Simulation summary

HISS predicts that N on O's site with added H near the interface of amorphous HfO2 on amorphous In2O3 (0.6 Å into the amorphous In2O3 from interface 1) (remark: one site in one model; a metastable level in HSE06; the glass itself may hold the carrier; the passivant doesn't stay bonded at the defect; its depth differs with its charge; the same calculation in HSE06 missed its lab check) has a transition level above valence band of amorphous In2O3 (+1/0) of 2.11 eV.